Calculations on Bi₅Ca₈Te (space group I4̄, No. 82) with r2SCAN+rVV10 yield a mean Ca Bader volume of 15.7 Å³, a mean Bi Bader volume of 52.6 Å³ and a mean Te Bader volume of 49.1 Å³.
With r2SCAN, we obtain for PdPtW (space group Imm2, No. 44) an ε_1 at 633 nm of 8.0 and an imaginary part of the dielectric function at 633 nm of 28.
Calculations on CuGeHo (space group P6₃mc, No. 186) with r2SCAN yield a Ge 4p electron count per atom (filled states) of 3.4 and a normalized first moment of the occupied Ge 4p projected density of states about E_F of -2.99 eV.
With r2SCAN, we obtain for Cr₃Si₂V₃ (space group R32, No. 155) a nearest-neighbour bond length d(V–Cr) of 2.29 Å and a nearest-neighbour bond length d(Cr–Si) of 2.55 Å.
With r2SCAN+rVV10, we obtain for AsBiLa₂ (space group P6₃/mmc, No. 194) a lanthanum 5d density of states at the Fermi energy per eV per lanthanum atom of 0.14, a lanthanum 4f density of states at the Fermi energy per eV per lanthanum atom of 0.023, a bismuth 6s density of states at the Fermi energy per eV per bismuth atom of 0.00, a bismuth 6p density of states at the Fermi energy per eV per bismuth atom of 0.12, an arsenic 4s density of states at the Fermi energy per eV per arsenic atom of 0.00 and an arsenic 4p density of states at the Fermi energy per eV per arsenic atom of 0.035.
With r2SCAN+rVV10, we obtain for AuBaI₆ (space group P1̄, No. 2) a Ba 5p electron count per atom (filled states) of 6.0, a normalized first moment of the occupied Ba 5p projected density of states about E_F of -13.42 eV, an Au 5d electron count per atom (filled states) of 9.3, a normalized first moment of the occupied Au 5d projected density of states about E_F of -4.94 eV, an I 5p electron count per atom (filled states) of 5.3 and a normalized first moment of the occupied I 5p projected density of states about E_F of -2.37 eV.
With r2SCAN, we obtain for Cu3Zn2Ga8 (space group P2/m) a copper 3d density of states at the Fermi energy per eV per copper atom of 0.098, a zinc 3d density of states at the Fermi energy per eV per zinc atom of 0.016, a gallium 4s density of states at the Fermi energy per eV per gallium atom of 0.087 and a gallium 4p density of states at the Fermi energy per eV per gallium atom of 0.28.
Calculations on MgAgSn (space group F-43m) with r2SCAN yield a calculated band-gap energy of 0.00 eV.
With r2SCAN, we obtain for O₄SbY (space group I4₁/a, No. 88) a volume per atom of 12.6 Å³/atom.
Calculations on Ac₂Cs₃NpSe₆ (space group C2/m, No. 12) with r2SCAN+rVV10 shifted to the HSE06 gap yield an index of refraction at 589 nm for light polarized perpendicular to the ab-plane of 2.20, a refractive index at 589 nm for light polarized at 28° to b of 2.31 and a real part of the refractive index at 589 nm with the electric field 28° off the a axis of 2.38.
With r2SCAN, we obtain for YPd5Ga7 (space group Imm2) a smallest gallium–gallium separation d_min of 2.48 Å, a nearest-neighbour bond length d(Pd–Ga) of 2.49 Å and a nearest-neighbour bond length d(Y–Ga) of 2.94 Å.
Calculations on ordered PbHf₀.₅Ti₀.₅O₃ (space group I4mm, No. 107) with r2SCAN shifted to the HSE06 gap+SOC yield a direct absorption edge (α = 1 μm⁻¹) of 3.74 eV, a calculated offset of the absorption onset above the band gap of 0.39 eV, a direct absorption edge (α = 10 μm⁻¹) of 4.28 eV, an α at 589 nm (direct transitions only) of 0.00 per μm and an ideal solar conversion efficiency of a 0.5 micron thick PV cell without phonon-assisted absorption of 0.4 %.
With r2SCAN, we obtain for Cu4SnP10 (space group R3m) a calculated spin-orbit-corrected direct band-gap energy of 1.00 eV.
Calculations on AsS₅Sc₇ (space group Cmcm, No. 63) with r2SCAN yield a total magnetic moment per atom of 0.05 μB per atom.
Calculations on ordered Li₂Se₀.₅S₀.₅ (space group I4₁/amd, No. 141) with r2SCAN yield an E_form of -1.46 eV atom⁻¹.
Calculations on C₈H₈EuNO₉ (space group P1̄, No. 2) with r2SCAN+rVV10 yield an E_hull of 198 meV/atom, an E_coh of 5.10 eV atom⁻¹ and a density of 2.61 g/cm³.
With r2SCAN, we obtain for Au₂Ge₄Pd₂Sr₃ (space group Immm, No. 71) a reflectivity (450 nm) of 40 %, a reflectivity (550 nm) of 48 %, a reflectivity (633 nm) of 49 % and a reflectivity (650 nm) of 49 %.
With r2SCAN, we obtain for In₂MgSn₃ (space group Cmmm, No. 65) an absolute value of the nuclear quadrupole coupling constant of indium of 168 MHz and a position of the highest-frequency peak in the indium NQR spectrum of 27.9 MHz.
With r2SCAN+rVV10, we obtain for C₁₅H₁₃Cl₃LuN₃O (space group P1̄, No. 2) an average N Bader charge of -1.35 e, an average H Bader charge of 0.18 e, an average Lu Bader charge of 2.18 e, an average C Bader charge of 0.20 e, an average O Bader charge of -1.26 e and an average Cl Bader charge of -0.75 e.
Calculations on BaCaLa₂Ru (space group P4/mmm, No. 123) with r2SCAN (remark: metallic, and in good metals electrons carry most of the heat) yield a bulk modulus divided by modulus of rigidity of 1.92, a longitudinal sound velocity v_L of 3.36 km s⁻¹, a transverse speed of sound of 1.86 km s⁻¹, a mean sound velocity v_m of 2.07 km s⁻¹, a Debye temperature of 185 K and a minimal lattice thermal conductivity (k_min) of 0.35 W m⁻¹ K⁻¹.
With r2SCAN, we obtain for Cu₄La₂SnZn (space group P3̄m1, No. 164) an E_form of -0.30 eV atom⁻¹.
With r2SCAN, we obtain for Mg3RhIn3 (space group P63/mmc) an ε″ (interband, 0.5 eV) of 72, an ε″ (interband, 0.75 eV) of 54, an ε″ (interband, 1 eV) of 46, an ε″ (interband, 1.25 eV) of 41, an ε″ (interband, 1.5 eV) of 27 and an ε″ (interband, 2 eV) of 21.
With r2SCAN+rVV10, we obtain for MnNa₂ScTe₄ (space group P2/m, No. 10) an absolute value of the nuclear quadrupole coupling constant of scandium of 2.81 MHz and a position of the highest-frequency peak in the scandium NQR spectrum of 0.587 MHz.
With r2SCAN+rVV10, we obtain for Ba2MgP2 (space group Ibam) a dE_g/dP of -49.3 meV/GPa, a calculated derivative of the band gap with respect to ln V of 2.22 eV, a calculated rate of change of the minimum vertical gap with the natural logarithm of volume of 2.22 eV and an incompressibility K of 45.1 GPa.